Formula & Symmetry & Case & Method & Remark & Result \\
\hline
Cu native-oxide surrogate, Cu2O(100) with 5.6 bridging OH per square nanometer & - & acetylacetone (enol) adsorbed, 1.43 nm² cell & r²SCAN+rVV10 & - & Δμz of the cell on adsorption, with z along the outward normal and positive meaning positive end outward 0.41 e Å; zero-point energy correction to the adsorption energy 0.04 eV; adsorption entropy ΔS_ads at 250 °C and 1 bar, harmonic approximation -184 J/(mol K) \\
amorphous carbon-doped silicon oxide (SiCOH) with a methyl/Si molar ratio of unity (represented by Si22C22O33H66) & - & reaction Si-CH3 + NH3 → Si-NH2 + CH4 of one molecule with one Si-CH3 bond, at one 1.84 Å bond picked for a low transition state, with the attacked Si bonded to 3 O and 1 C, and the leaving C to 3 H and 1 Si at angles of 110°, 111° and 113° to the bond & r²SCAN+rVV10 & barely checked against measurements; the glass is a bond-switching model; probably about 0.2 eV too low, to judge by coupled cluster on molecules & reaction barrier measured from the free molecule and the empty glass 1.93 eV; energy barrier relative to the most stable pre-reaction complex at the bond 2.09 eV \\
NiO(g) + e⁻ → Ni⁻(g) + O(g) & - & - & CCSD(T)//ωB97X-D3(BJ) & not checked against measurements; some of this molecule's thresholds have a large triples correction & thermochemical reaction threshold ΔE(0 K) 2.90 eV \\
splitting of Al(C2H5)3* into Al(C2H5)2* and C2H5* on the aluminum-terminated (100) face of RuAl already carrying 15.8 adsorbed oxygen atoms per square nanometer & - & 1.07 nm² cell & rev-vdW-DF2 & this method missed its lab check on clean surfaces' barriers; the surface itself rearranges; may include a further rebuilding of the surface; it binds differently on the clean surface & change in transition-state energy from the clean surface, with both energies relative to the gas -0.96 eV \\
diamond cubic elemental silicon & - & F in an interstitial position paired with O in an interstitial position, charge 0, spin 1/2, about Cs symmetry, nucleus: Si with 4 Si at 2.31 to 2.37 Å and 1 F at 2.49 Å, 2.33 Å from the atom with the most spin & DFT-HSE06 & this charge is never the stable one; the isotropic part lacks core polarization & eigenvalue of A(²⁹Si) closest to zero -49.5 MHz; median-magnitude eigenvalue of A(²⁹Si) -49.9 MHz; largest-magnitude principal component of A(²⁹Si) -55.9 MHz \\
Lu/Nb co-doped tetragonal HfO2 (P42/nmc) with 3.12% Lu and 3.12% Nb on the cation sites & - & stress-free, one quasi-random Hf30LuNbO64 cell & DFT (LDA) & the same calculation in r2SCAN+rVV10 missed its lab check & mean static dielectric constant at fixed strain 54.2; ε_min^S (static, smallest principal value) 19.0; ε2^S (static, ε1^S ≤ ε2^S ≤ ε3^S, principal values) 68.5; largest principal static relative permittivity ε^S 75.2 \\
free-standing Hf0.5Zr0.5O2 slab (parent phase: monoclinic P21/c, orientation: (-101), cation layers: 10) & - & Hf and Zr in alternate planes, bare & one-shot HSE06 on r²SCAN+rVV10 orbitals and geometries & not checked against measurements; the k-mesh can miss a band edge & Eea relative to the bulk conduction-band edge (mean of both sides) 2.17 eV \\
gas-phase ion-pair formation e⁻ + SbH2(SMe) → SbH2⁺ + SMe⁻ + e⁻ & - & - & CCSD(T)//ωB97X-D3(BJ) & not checked against measurements & thermochemical reaction threshold ΔE(0 K) 9.12 eV \\
amorphous Si2N2O surface terminated with 1.7 NH2, 3.4 OH and 3.4 NH groups per nm² & - & PH3 adsorbed, 1.18 nm² cell & transition-state theory on HSE06-D3(BJ)//r²SCAN+rVV10 & not checked against measurements; one patch of a glass that a learned potential made; the slab has a lower form & molecular desorption activation energy from the local Arrhenius slope at 250 °C 0.29 eV; lg(k_des/s⁻¹), molecular desorption, T = 150 °C 10.9; lg(k_des/s⁻¹), molecular desorption, T = 250 °C 11.6; lg(k_des/s⁻¹), molecular desorption, T = 350 °C 12.0; lg(k_des/s⁻¹), molecular desorption, T = 450 °C 12.3 \\
alpha-quartz silicon dioxide & P3_221 & C-on-O substitution paired with a Sn-on-Si substitution, charge +1, spin 1/2, about C1 symmetry, nucleus: Si with 4 O at 1.60 to 1.68 Å, 2.87 Å from the atom with the most spin & r²SCAN on HSE06 geometries & this charge is never the stable one & Voronoi spin population of the atom 0.011 electrons \\
amorphous In-Ga-Zn-O (In:Ga:Zn = 1:2:1) & - & In atom (with a share of the trapped electrons; neighbours O at 2.09, 2.10, 2.17 and 2.62 Å; nearest metal In at 2.73 Å; 3.89 Å from the defect) at an O vacancy holding one H (charge -1; as H on metal; the missing O was bonded to 1 Ga and 3 Zn; nearest metals Zn at 1.7 Å, Zn at 1.8 Å, Zn at 2.3 Å, Ga at 2.8 Å and In at 3.5 Å) & HSE06 on r²SCAN geometries & such values missed their lab check, which had only other elements; a learned potential made the glass; metals trap two of the electrons, and in HSE06 such forms are almost never as stable as charge +1 & ¹¹⁵In C_Q 353 MHz; EFG asymmetry parameter η 0.83 \\
ZB Al0.75Sc0.25N containing titanium dopants on 12.5% of cation sites and compensating cation vacancies at a site fraction of 4.17% & - & stress-free, one quasi-random Al28Sc12Ti6N48 cell & HSE06 on r²SCAN+rVV10 geometries & this method missed its lab check & computed bandgap energy (counting any defect levels) 2.77 eV \\